formula & symmetry & system & functional & remark & result \\
\hline
GaAlP$_2$ (gallium aluminum phosphide) & R3m & (11$\bar{2}$0) surface plane, 7.7 Å slab & PW91 & doubtful: it includes the strain energy of another functional's geometry & E$_{surf}$ 0.8 J/m² \\
BiSbSeTe2 & Cm & - & DFT-PBEsol & - & formation energy per atom -0.2 eV/atom \\
WC-type niobium nitride & P$\bar{6}$m2 & Ta$_{Nb}$, 25% Ta doping & LDA (VWN) & - & DOS near E$_F$ (about ±0.4 eV) 0.118 states/eV per atom \\
intermetallic CuZr$_2$ & C2/m & (110) surface plane, 6.0 Å slab & r2SCAN+D3(BJ)-ATM & doubtful: it includes the strain energy of another functional's geometry & E$_{surf}$ 2.0 J/m² \\
YAl3N4 & Cm & (010) surface, 6.6 Å film & DFT-PBE & - & average nearest-neighbor distance ⟨d$_{NN}$⟩ 1.887 Å; z$_{max}$ − z$_{min}$ of the slab's atomic positions 5.684 Å; shortest interatomic distance d$_{min}$ 1.810 Å \\
PtPd$_3$Ni$_2$Si$_3$ (platinum palladium nickel silicide) & Amm2 & (010) surface plane, 10.6 Å slab & DFT-PBEsol & - & DOS near E$_F$ (about ±0.2 eV) 0.317 states/eV per atom \\
ZrGe & Pnma & (010) surface, 3.9 Å film & DFT-PBE & - & WF 3.9 eV \\
CSi$_5$ & C2/m & - & GFN1-xTB (tight binding) & - & V/N 18 Å³ per atom \\
InGaSb2 & P3m1 & (11-20) surface, 6.7 Å film & DFT-PBE & - & electron affinity 4.2 eV \\
NiCuO$_4$ (nickel copper oxide) & Imma & (110) surface plane, 7.9 Å slab & DFT-PBEsol & - & average nearest-neighbor distance ⟨d$_{NN}$⟩ 1.823 Å; z$_{max}$ − z$_{min}$ of the slab's atomic positions 6.596 Å; shortest interatomic distance d$_{min}$ 1.769 Å \\
CdZnSeTe & P3m1 & - & Stillinger-Weber (force field) & - & V/N 28 Å³ per atom \\
HfZrSi$_2$O$_8$ & I$\bar{4}$ & - & DFT-PBE & - & calculated energy gap 4.3 eV \\
auricupride (AuCu$_3$) & - & (111) surface plane, 4.3 Å slab & PET-MAD-S 1.6 (machine-learned potential) & - & E$_{surf}$ 1.3 J/m² \\
LaSbTe & P4/nmm & - & PET-OMat-S (machine-learned potential) & - & V/N 31 Å³ per atom \\
θ-Al$_2$Cu & - & (101) surface plane, 9.4 Å slab & DFT-r2SCAN & - & DOS near E$_F$ (about ±0.2 eV) 0.342 states/eV per atom \\
In4PAs2Sb & Pm & neutral In vacancy (next to 3 As and 1 Sb), 32-atom cell, from the pure elements & MACE-MPA-0 (machine-learned potential) & - & E$_{form}$ 1.7 eV \\
InGa2P2As & - & (100) film, about 8 Å thick (on the ordered crystal's own axes) & PBE+D3 & - & ionization potential (IP) 5.1 eV \\
SnGeSb4Te8 & Cm & sheet, 1 layer & DFT-r2SCAN & doubtful: it includes the strain energy of another functional's geometry & formation energy per atom -0.1 eV/atom \\
ScGaY$_2$N$_4$ (scandium gallium yttrium nitride) & Pm & - & DFT-r2SCAN & - & formation energy per atom -1.4 eV/atom \\
NbWS$_4$ (niobium tungsten sulfide) & P$\bar{6}$m2 & neutral Nb$_{W}$, 24-atom cell, μ$_i$ = μ$_i$(pure element) & DFT (LDA) & doubtful: it includes the strain energy of another functional's geometry & E$_{form}$ -0.9 eV \\
ZrTiC$_2$ (zirconium titanium carbide) & R$\bar{3}$m & Sc$_{Ti}$, 1 in every 7 substituted & DFT-PBEsol & - & DOS near E$_F$ (about ±0.4 eV) 0.180 states/eV per atom \\
BaAgO$_2$ (barium silver oxide) & - & (001) film, ≈9-Å-thick layer with the outermost Ba substituted by Mg, indices in the ordered crystal's lattice basis & HSEsol & - & ionization potential (IP) 6.3 eV \\
intermetallic MgTaReZn & F$\bar{4}$3m & substitutional vanadium on the rhenium site, 1 in every 8 substituted & DFT-PBEsol & - & cell parameter a 6.316 Å; mean dopant-site bond length (CN = 8) 2.767 Å; ΔV/V (per-atom volumes) 0.441 % \\
In$_2$PSb & R3m & - & PET-OMat-S (machine-learned potential) & - & isotropic shear modulus μ (Hill approximation) 20.62 GPa; VRH Young's modulus 53.43 GPa; elastic stiffness coefficient c$_{11}$ 75.36 GPa; elastic stiffness coefficient c$_{12}$ 27.68 GPa; elastic stiffness coefficient c$_{13}$ 24.89 GPa; elastic stiffness coefficient c$_{33}$ 86.52 GPa \\